Simulation summary

Formula, Space group, Method, Result
CsNaPtAs₂, "Cmcm, #63", r²SCAN+rVV10 shifted to the HSE06 gap, "refractive index na at 589 nm 3.99; n (E ∥ b, λ = 589 nm) 4.49; RI at 589 nm (along c) 4.71"
Ag₅CdCl₁₂, "P1̄, #2", r²SCAN+rVV10 shifted to the HSE06 gap, refractive index at 589 nm for light polarized at 24° to b 2.09; n(589 nm) at 35° from the a axis 2.35; RI at 589 nm (17° from the c axis) 2.79
Cs₂TlTiOF₅, "I4mm, #107", r²SCAN shifted to the HSE06 gap, refractive index perpendicular to the c axis at 589 nm 1.67; RI at 589 nm (along c) 1.80
ordered AgSn₀.₅Ge₀.₅Br₃, "R3, #146", r²SCAN+rVV10 shifted to the HSE06 gap, refractive index perpendicular to the c axis at 589 nm 2.41; RI at 589 nm (along c) 2.38
LiZn(SO4)F, Pnma, r²SCAN shifted to the HSE06 gap, "refractive index na at 589 nm 1.60; n (E ∥ b, λ = 589 nm) 1.62; RI at 589 nm (along c) 1.62"
ordered Mg₀.₅Hg₀.₅Se, "R3m, #160", r²SCAN+rVV10 shifted to the HSE06 gap, refractive index perpendicular to the c axis at 589 nm 2.74; RI at 589 nm (along c) 2.73
Cs2PtCl3F, Amm2, r²SCAN+rVV10 shifted to the HSE06 gap, "refractive index na at 589 nm 1.65; n (E ∥ b, λ = 589 nm) 1.79; RI at 589 nm (along c) 1.73"
CsCr(CO₃)₂, "R3̄, #148", r²SCAN+U shifted to the HSE06 gap, refractive index perpendicular to the c axis at 589 nm 1.81; RI at 589 nm (along c) 1.60
Pb(PF₆)F, "P1̄, #2", r²SCAN shifted to the HSE06 gap + spin-orbit coupling, refractive index at 589 nm for light polarized at 23° to b 1.59; RI at 589 nm (49° from the c axis) 1.62; n(589 nm) at 17° from the a axis 1.64
RbPb₂IO₆, "P2₁/c, #14", r²SCAN shifted to the HSE06 gap, "refractive index at 589 nm approximately along c* 2.08; n (E ∥ b, λ = 589 nm) 2.09; n(589 nm) at 4° from the a axis 2.13"
K₂TlNiF₆, "R3̄, #148", r²SCAN+U shifted to the HSE06 gap, refractive index perpendicular to the c axis at 589 nm 1.70; RI at 589 nm (along c) 1.78
MgCo2(PO4)2, P21/c, r²SCAN+U shifted to the HSE06 gap, "RI at 589 nm (53° from the c axis) 1.63; n (E ∥ b, λ = 589 nm) 1.66; n(589 nm) at 23° from the a axis 1.67"
RbNa2SnF8, P2/m, r²SCAN shifted to the HSE06 gap, "RI at 589 nm (9° from the c axis) 1.36; n (E ∥ b, λ = 589 nm) 1.36; index of refraction at 589 nm approximately perpendicular to the bc-plane 1.49"
AuICl₆, "P1̄, #2", r²SCAN+rVV10 shifted to the HSE06 gap, refractive index at 589 nm for light polarized at 36° to b 2.36; n(589 nm) at 6° from the a axis 2.72; RI at 589 nm (45° from the c axis) 3.55
Ca₂H₃Cl, "P3̄m1, #164", r²SCAN shifted to the HSE06 gap, refractive index perpendicular to the c axis at 589 nm 2.20; RI at 589 nm (along c) 2.02
CsAuSe₂, "Cmcm, #63", r²SCAN+rVV10 shifted to the HSE06 gap, "refractive index na at 589 nm 1.82; n (E ∥ b, λ = 589 nm) 2.58; RI at 589 nm (along c) 3.33"